Simulation summary

We ran r2SCAN+U on rhombohedral CeNi(BO3)2 (R-3) and found that its average Ce Bader charge is 2.52 e, its average Ni Bader charge is 1.42 e, its average B Bader charge is 2.41 e and its average O Bader charge is -1.46 e.

When MgCoRh2C (P4/mmm) is calculated with r2SCAN, the average Mg Bader charge is 1.61 e, the average Co Bader charge is 0.26 e, the average Rh Bader charge is -0.47 e and the average C Bader charge is -0.92 e.

We ran r2SCAN on rhombohedral K3Pt2O6 (R-3) and found that its average K Bader charge is 0.86 e, its average Pt Bader charge is 1.60 e and its average O Bader charge is -0.97 e.

We ran r2SCAN on Ca3Ag3In (C2/m) and found that its average Ca Bader charge is 1.37 e, its average Ag Bader charge is -1.23 e and its average In Bader charge is -0.41 e.

When triclinic NaAg4F7 (P1) is calculated with r2SCAN, the average Na Bader charge is 0.90 e, the average Ag Bader charge is 1.01 e and the average F Bader charge is -0.71 e.

We ran r2SCAN+rVV10 on monoclinic K2TlSnBr6 (P21/c) and found that its average K Bader charge is 0.86 e, its average Tl Bader charge is 0.68 e, its average Sn Bader charge is 1.43 e and its average Br Bader charge is -0.64 e.

We ran r2SCAN on orthorhombic YRhAl3 (Pnma) and found that its average Y Bader charge is 1.56 e, its average Rh Bader charge is -4.31 e and its average Al Bader charge is 0.92 e.

We ran r2SCAN+U on orthorhombic LiCuP3O9 (P212121) and found that its average Li Bader charge is 0.92 e, its average Cu Bader charge is 1.37 e, its average P Bader charge is 3.88 e and its average O Bader charge is -1.55 e.